Computed values

crystal, system, theory, remark, "Ir 4f7/2 binding energy (referenced to the Fermi level, calibrated to one measured line) [eV]", Ir 4f7/2 core-level shift with respect to the substrate line [eV], Ir 4f7/2 initial-state shift vs. the substrate line [eV], core-hole screening contribution to the Ir 4f7/2 BE shift relative to the substrate signal [eV]
pristine iridium (111) substrate, "surface Ir atom (bonded to 9 Ir, and to C of the adsorbate; 0.2 Å above the adsorbate-free surface's top heavy atom; one of 2 alike) beside reacted CoCp(CO)2 (split into C5H5Co (on Ir) and 2 × CO (on Ir)), adsorbed at an areal density of 0.98/nm²", r2SCAN ΔSCF on r2SCAN+rVV10 geometries, "its lab check passed, but had no case like this; other products may be lower", 61.13, 0.32, -0.03, 0.35